Simulation summary

Al_5 on O-terminated TiN(111), O filling every site of the next N layer, most favorable adsorption geometry found, cluster unreacted with the surface; DFT-PBEsol (remark: the same calculation in r2SCAN+rVV10 missed its lab check; a larger cell may hold a lower, longer shape; an idealized termination); cluster binding energy per atom vs. separated adatoms on the surface (positive = bound): -0.16 eV; detachment energy of one atom to an isolated adatom: -0.49 eV; E_form per atom (vs. bulk metal): 0.24 eV; binding energy per atom relative to free atoms (positive = bound): 3.57 eV; ΔE of fission into supported clusters of size 3 and 2: -0.23 eV
a 2-atom Cu cluster on bare GaN(10-10), lowest form found, unreacted with the surface; r2SCAN+rVV10 (remark: this method missed its lab check; the flat form isn't level); cluster binding energy per atom vs. separated adatoms on the surface (positive = bound): 0.34 eV; detachment energy of one atom to an isolated adatom: 0.68 eV; E_form per atom (vs. bulk metal): 1.26 eV; binding energy per atom relative to free atoms (positive = bound): 2.88 eV
Cu_3/ZnO(10-10) (wurtzite, bare surface), most favorable adsorption geometry found, cluster unreacted with the surface; rev-vdW-DF2 (remark: the same calculation in r2SCAN+rVV10 missed its lab check); cluster binding energy per atom vs. separated adatoms on the surface (positive = bound): 0.67 eV; detachment energy of one atom to an isolated adatom: 0.83 eV; E_form per atom (vs. bulk metal): 1.14 eV; binding energy per atom relative to free atoms (positive = bound): 2.46 eV
a 3-atom Sb cluster on Ta(110), lowest form found, unreacted with the surface; DFT-PBEsol (remark: the same calculation in r2SCAN+rVV10 missed its lab check); cluster binding energy per atom vs. separated adatoms on the surface (positive = bound): 0.03 eV; detachment energy of one atom to an isolated adatom: 0.06 eV; binding energy per atom relative to free atoms (positive = bound): 4.84 eV
cluster of 4 Ru atoms on a 1L h-BN sheet, most favorable adsorption geometry found, cluster unreacted with the surface; DFT-PBEsol (remark: the same calculation in r2SCAN+rVV10 missed its lab check); cluster binding energy per atom vs. separated adatoms on the surface (positive = bound): 2.34 eV; detachment energy of one atom to an isolated adatom: 3.82 eV; E_form per atom (vs. bulk metal): 3.81 eV; binding energy per atom relative to free atoms (positive = bound): 3.96 eV; ΔE of fission into supported clusters of size 2 and 2: 4.45 eV
a 3-atom Mo cluster on monolayer MoS2, lowest form found, unreacted with the surface; DFT-PBEsol (remark: the same calculation in r2SCAN+rVV10 missed its lab check; the flat form isn't level); cluster binding energy per atom vs. separated adatoms on the surface (positive = bound): 1.75 eV; E_form per atom (vs. bulk metal): 3.39 eV; binding energy per atom relative to free atoms (positive = bound): 3.73 eV
Al_4 on clean MgO(100), most favorable adsorption geometry found, cluster unreacted with the surface; r2SCAN+rVV10 (remark: this method missed its lab check); cluster binding energy per atom vs. separated adatoms on the surface (positive = bound): 1.16 eV; detachment energy of one atom to an isolated adatom: 2.14 eV; E_form per atom (vs. bulk metal): 1.11 eV; binding energy per atom relative to free atoms (positive = bound): 2.63 eV; ΔE of fission into supported clusters of size 2 and 2: 2.00 eV
cluster of 3 Al atoms on the 2×1-reconstructed Si(100) surface with one H adsorbed on each dimer atom, best structure found, including reacted configurations; DFT-PBEsol (remark: the same calculation in r2SCAN+rVV10 missed its lab check; it reacts with the surface, and a lower structure may well be missing); cluster binding energy per atom vs. separated adatoms on the surface (positive = bound): 0.81 eV; E_form per atom (vs. bulk metal): 1.23 eV; binding energy per atom relative to free atoms (positive = bound): 2.58 eV
Sn_5 adsorbed on F-covered α-cristobalite SiO2(101) (4.9 F/nm²), most favorable adsorption geometry found, cluster unreacted with the surface; rev-vdW-DF2 (remark: the same calculation in r2SCAN+rVV10 missed its lab check); cluster binding energy per atom vs. separated adatoms on the surface (positive = bound): 2.29 eV; detachment energy of one atom to an isolated adatom: 2.95 eV; ΔE of fission into supported clusters of size 3 and 2: 3.89 eV
α-Al2O3(0001)-supported Mg_6 cluster (bare support), most favorable adsorption geometry found, cluster unreacted with the surface; HSE06+D3(BJ)//r2SCAN+rVV10 (remark: the same calculation in r2SCAN+rVV10 missed its lab check; the flat form isn't level); cluster binding energy per atom vs. separated adatoms on the surface (positive = bound): 0.32 eV; binding energy per atom relative to free atoms (positive = bound): 1.81 eV; ΔE of fission into supported clusters of size 4 and 2: 1.01 eV
cluster of 3 Ta atoms on a single layer of 1T-PtSe2, best structure found, including reacted configurations; DFT-PBEsol (remark: the same calculation in r2SCAN+rVV10 missed its lab check; an atom lies within the surface; it reacts with the surface, and a lower structure may well be missing); cluster binding energy per atom vs. separated adatoms on the surface (positive = bound): 1.12 eV; E_form per atom (vs. bulk metal): -0.07 eV; binding energy per atom relative to free atoms (positive = bound): 9.00 eV
2-atom Au nucleus on a Mo(110) substrate, most favorable adsorption geometry found, cluster unreacted with the surface; DFT-PBEsol (remark: the same calculation in r2SCAN+rVV10 missed its lab check); cluster binding energy per atom vs. separated adatoms on the surface (positive = bound): 0.04 eV; detachment energy of one atom to an isolated adatom: 0.09 eV; E_form per atom (vs. bulk metal): -0.38 eV; binding energy per atom relative to free atoms (positive = bound): 4.12 eV
clean Ta-terminated θ-TaN(0001) surface with an adsorbed Ag_3 cluster, most favorable adsorption geometry found, cluster unreacted with the surface; RPBE (remark: the same calculation in r2SCAN+rVV10 missed its lab check); cluster binding energy per atom vs. separated adatoms on the surface (positive = bound): -0.04 eV; detachment energy of one atom to an isolated adatom: -0.06 eV; E_form per atom (vs. bulk metal): -0.53 eV; binding energy per atom relative to free atoms (positive = bound): 2.55 eV
cluster of 6 Zn atoms on a WSe2 monolayer, most favorable adsorption geometry found, cluster unreacted with the surface; r2SCAN+rVV10 (remark: this method missed its lab check; a larger cell may hold a lower, longer shape); cluster binding energy per atom vs. separated adatoms on the surface (positive = bound): 0.41 eV; detachment energy of one atom to an isolated adatom: 0.79 eV; E_form per atom (vs. bulk metal): 1.10 eV; binding energy per atom relative to free atoms (positive = bound): 0.59 eV; ΔE of fission into supported clusters of size 4 and 2: 0.97 eV; ΔE of fission into supported clusters of size 3 and 3: 0.92 eV
a 5-atom Ag cluster on bare TiC(100), lowest form found, unreacted with the surface; r2SCAN+rVV10 (remark: this method missed its lab check); cluster binding energy per atom vs. separated adatoms on the surface (positive = bound): 0.59 eV; detachment energy of one atom to an isolated adatom: 0.80 eV; E_form per atom (vs. bulk metal): 0.76 eV; binding energy per atom relative to free atoms (positive = bound): 2.41 eV; ΔE of fission into supported clusters of size 3 and 2: 1.00 eV
5-atom Mo nucleus on an Ir(111) substrate, most favorable adsorption geometry found, cluster unreacted with the surface; r2SCAN+rVV10 (remark: this method missed its lab check); cluster binding energy per atom vs. separated adatoms on the surface (positive = bound): 0.34 eV; E_form per atom (vs. bulk metal): 0.81 eV; binding energy per atom relative to free atoms (positive = bound): 5.18 eV; ΔE of fission into supported clusters of size 3 and 2: 0.89 eV
a 3-atom Ta cluster on Cu(111), lowest form found, unreacted with the surface; r2SCAN+rVV10 (remark: this method missed its lab check; rests on an intact structure that is metastable against reacting with the surface); cluster binding energy per atom vs. separated adatoms on the surface (positive = bound): 1.83 eV; detachment energy of one atom to an isolated adatom: 3.18 eV; E_form per atom (vs. bulk metal): 2.39 eV; binding energy per atom relative to free atoms (positive = bound): 5.91 eV
a 2-atom W cluster on bare bixbyite In2O3(111), lowest form found, including any reaction with the surface; rev-vdW-DF2 (remark: the same calculation in r2SCAN+rVV10 missed its lab check; it reacts with the surface, and a lower structure may well be missing); cluster binding energy per atom vs. separated adatoms on the surface (positive = bound): -0.50 eV; E_form per atom (vs. bulk metal): 1.05 eV; binding energy per atom relative to free atoms (positive = bound): 7.68 eV
a 4-atom Ni cluster on monolayer 1T-HfS2, lowest form found, unreacted with the surface; DFT-PBEsol (remark: the same calculation in r2SCAN+rVV10 missed its lab check); cluster binding energy per atom vs. separated adatoms on the surface (positive = bound): -0.40 eV; detachment energy of one atom to an isolated adatom: -0.50 eV; E_form per atom (vs. bulk metal): 0.61 eV; binding energy per atom relative to free atoms (positive = bound): 4.85 eV; ΔE of fission into supported clusters of size 2 and 2: 0.23 eV
Ag_2 on clean AlN(10-10), most favorable adsorption geometry found, cluster unreacted with the surface; DFT-PBEsol (remark: the same calculation in r2SCAN+rVV10 missed its lab check); cluster binding energy per atom vs. separated adatoms on the surface (positive = bound): 0.69 eV; detachment energy of one atom to an isolated adatom: 1.38 eV; E_form per atom (vs. bulk metal): 0.82 eV; binding energy per atom relative to free atoms (positive = bound): 2.27 eV
a 3-atom W cluster on bare Ge(100), with buckled dimers (p(2×2)), lowest form found, including any reaction with the surface; rev-vdW-DF2 (remark: the same calculation in r2SCAN+rVV10 missed its lab check; may include a change of the surface itself; an atom lies within the surface; it reacts with the surface, and a lower structure may well be missing); cluster binding energy per atom vs. separated adatoms on the surface (positive = bound): 1.00 eV; E_form per atom (vs. bulk metal): 1.63 eV; binding energy per atom relative to free atoms (positive = bound): 7.10 eV
Ta_n cluster (n = 2) on a 4H-SiC(0001) slab with all top Si atoms singly H-terminated, best structure found, including reacted configurations; r2SCAN+rVV10 (remark: this method missed its lab check; it reacts with the surface, and a lower structure may well be missing); cluster binding energy per atom vs. separated adatoms on the surface (positive = bound): 1.16 eV; E_form per atom (vs. bulk metal): 3.39 eV; binding energy per atom relative to free atoms (positive = bound): 4.92 eV
Ru_3 on clean InP(110), best structure found, including reacted configurations; r2SCAN+rVV10 (remark: this method missed its lab check; an atom lies within the surface; it reacts with the surface, and a lower structure may well be missing); cluster binding energy per atom vs. separated adatoms on the surface (positive = bound): 1.29 eV; E_form per atom (vs. bulk metal): 1.16 eV; binding energy per atom relative to free atoms (positive = bound): 5.51 eV
Rh_6/β-Si3N4(10-10), NH2 density 4.5 nm⁻², NH density 4.5 nm⁻², most favorable adsorption geometry found, cluster unreacted with the surface; DFT-PBEsol (remark: the same calculation in r2SCAN+rVV10 missed its lab check; an atom lies within the surface); cluster binding energy per atom vs. separated adatoms on the surface (positive = bound): 1.51 eV; E_form per atom (vs. bulk metal): 2.21 eV; binding energy per atom relative to free atoms (positive = bound): 4.47 eV; ΔE of fission into supported clusters of size 4 and 2: 3.32 eV; ΔE of fission into supported clusters of size 3 and 3: 4.42 eV
Pd_3 on clean β-Mo2N(001), most favorable adsorption geometry found, cluster unreacted with the surface; DFT-PBEsol (remark: the same calculation in r2SCAN+rVV10 missed its lab check); cluster binding energy per atom vs. separated adatoms on the surface (positive = bound): -0.19 eV; E_form per atom (vs. bulk metal): 0.17 eV; binding energy per atom relative to free atoms (positive = bound): 4.28 eV
a 3-atom W cluster on monolayer MoSe2, lowest form found, unreacted with the surface; DFT-PBEsol (remark: the same calculation in r2SCAN+rVV10 missed its lab check; rests on an intact structure that is metastable against reacting with the surface; the flat form isn't level); cluster binding energy per atom vs. separated adatoms on the surface (positive = bound): 2.69 eV; detachment energy of one atom to an isolated adatom: 4.58 eV; E_form per atom (vs. bulk metal): 4.51 eV; binding energy per atom relative to free atoms (positive = bound): 4.63 eV
clean m-HfO2(-111) surface with an adsorbed Sb_4 cluster, most favorable adsorption geometry found, cluster unreacted with the surface; HSE06+D3(BJ)//r2SCAN+rVV10 (remark: the same calculation in r2SCAN+rVV10 missed its lab check); cluster binding energy per atom vs. separated adatoms on the surface (positive = bound): 1.27 eV; binding energy per atom relative to free atoms (positive = bound): 2.65 eV; ΔE of fission into supported clusters of size 2 and 2: 1.48 eV
a 2-atom Ru cluster on bare tetragonal W2N(001), of the β-Mo2N type, lowest form found, unreacted with the surface; DFT-PBEsol (remark: the same calculation in r2SCAN+rVV10 missed its lab check; rests on an intact structure that is metastable against reacting with the surface; the surface is metastable, as it has a lower form); cluster binding energy per atom vs. separated adatoms on the surface (positive = bound): -0.14 eV; detachment energy of one atom to an isolated adatom: -0.29 eV; E_form per atom (vs. bulk metal): 1.30 eV; binding energy per atom relative to free atoms (positive = bound): 6.47 eV
2-atom Sb nucleus on a Ti(0001) substrate, most favorable adsorption geometry found, cluster unreacted with the surface; DFT-PBEsol (remark: the same calculation in r2SCAN+rVV10 missed its lab check; the program warned about an electronic state; the slab's magnetism may be an artefact); cluster binding energy per atom vs. separated adatoms on the surface (positive = bound): -0.01 eV; detachment energy of one atom to an isolated adatom: -0.02 eV; binding energy per atom relative to free atoms (positive = bound): 4.83 eV
a 4-atom Ti cluster on graphene, lowest form found, unreacted with the surface; rev-vdW-DF2 (remark: the same calculation in r2SCAN+rVV10 missed its lab check); cluster binding energy per atom vs. separated adatoms on the surface (positive = bound): 1.56 eV; detachment energy of one atom to an isolated adatom: 2.13 eV; E_form per atom (vs. bulk metal): 2.05 eV; binding energy per atom relative to free atoms (positive = bound): 3.34 eV; ΔE of fission into supported clusters of size 2 and 2: 2.43 eV
Au_5 on clean GaAs(110), most favorable adsorption geometry found, cluster unreacted with the surface; rev-vdW-DF2 (remark: the same calculation in r2SCAN+rVV10 missed its lab check; may include a change of the surface itself; a larger cell may hold a lower, longer shape; the flat form isn't level); cluster binding energy per atom vs. separated adatoms on the surface (positive = bound): 0.48 eV; detachment energy of one atom to an isolated adatom: 0.43 eV; E_form per atom (vs. bulk metal): 0.64 eV; binding energy per atom relative to free atoms (positive = bound): 2.73 eV; ΔE of fission into supported clusters of size 3 and 2: -0.03 eV
a 3-atom Au cluster on Pt(111), lowest form found, unreacted with the surface; r2SCAN+rVV10 (remark: this method missed its lab check; the program warned about an electronic state); cluster binding energy per atom vs. separated adatoms on the surface (positive = bound): 0.16 eV; detachment energy of one atom to an isolated adatom: 0.32 eV; E_form per atom (vs. bulk metal): 0.30 eV; binding energy per atom relative to free atoms (positive = bound): 3.52 eV